Computed values

| crystal | symmetry | functional | result |
|---|---|---|---|
| AgLi2PSe4 | I-42m, tetragonal | M06-SX | median energy of optical excitations 6.607 eV |
| La4Co2PdAuC2 | I4/mmm | DFT-LDA | density of states N(E) averaged over approximately EF ± 0.4 eV 0.586 states/eV per atom |